Calculated properties

We ran r2SCAN+rVV10 on Rh8CdZn7Sb8 (Fm-3m) and found that its net magnetic moment μ is 0.00 Bohr magnetons per atom.
When Mn2TiO5 (Cmcm) is calculated with r2SCAN+U, the net magnetic moment μ is 0.00 Bohr magnetons per atom.
We ran r2SCAN+rVV10 on Ge4Se7F2 (C2221) and found that its net magnetic moment μ is 0.00 Bohr magnetons per atom.
When Li2H4TeO6 (P1) is calculated with r2SCAN+D4, the net magnetic moment μ is 0.00 Bohr magnetons per atom.
When BeAlVO4 (P4122) is calculated with r2SCAN, the net magnetic moment μ is 0.00 Bohr magnetons per atom.
When GeV2MoO10 (P4/n) is calculated with r2SCAN+U, the net magnetic moment μ is 0.00 Bohr magnetons per atom.
We ran r2SCAN on ZrIrSi (Pnma) and found that its net magnetic moment μ is 0.00 Bohr magnetons per atom.
We ran r2SCAN on NiPt6Al (P4/mmm) and found that its net magnetic moment μ is 0.24 Bohr magnetons per atom.
When Na16B8O21 (P1) is calculated with HSE06, the net magnetic moment μ is 0.00 Bohr magnetons per atom.
When ReB3 (rhenium triboride) (R-3m) is calculated with r2SCAN, the net magnetic moment μ is 0.00 Bohr magnetons per atom.
We ran r2SCAN+rVV10 on Ag3VSe4 (Pmn21) and found that its net magnetic moment μ is 0.00 Bohr magnetons per atom.
When Zn7In2Te9 (P3m1) is calculated with r2SCAN, the net magnetic moment μ is 0.00 Bohr magnetons per atom.
We ran r2SCAN+rVV10 on Ga2SbAs (Pmc21) and found that its net magnetic moment μ is 0.00 Bohr magnetons per atom.
We ran r2SCAN+rVV10 on Ba4In2Te2S5 (P4/mbm) and found that its net magnetic moment μ is 0.00 Bohr magnetons per atom.
We ran r2SCAN on Ca2FeIr5B2 (P4/mbm) and found that its net magnetic moment μ is 0.38 Bohr magnetons per atom.
When RbCu5Au4Ge4 (I4/mcm) is calculated with PBEsol, the net magnetic moment μ is 0.00 Bohr magnetons per atom.
When Hg3Cd4O6(OH)Cl (P21/c) is calculated with r2SCAN+rVV10, the net magnetic moment μ is 0.00 Bohr magnetons per atom.
We ran r2SCAN+rVV10 on Ac3AuSiSe7 (P63) and found that its net magnetic moment μ is 0.00 Bohr magnetons per atom.
When Ba3NiO4 (R-3) is calculated with r2SCAN+U+rVV10, the net magnetic moment μ is 0.00 Bohr magnetons per atom.
We ran HSE06 on LuZnAsO (P4/nmm) and found that its net magnetic moment μ is 0.00 Bohr magnetons per atom.
We ran r2SCAN on Cu2ZnSiSeS3 (Cm) and found that its net magnetic moment μ is 0.00 Bohr magnetons per atom.
We ran r2SCAN on LaBC7 (Cmcm) and found that its net magnetic moment μ is 0.00 Bohr magnetons per atom.
When Co4GeSi7 (Fd-3m) is calculated with r2SCAN, the net magnetic moment μ is 0.00 Bohr magnetons per atom.
When Na2PtCuAl4Ge2 (P4/nmm) is calculated with r2SCAN, the net magnetic moment μ is 0.00 Bohr magnetons per atom.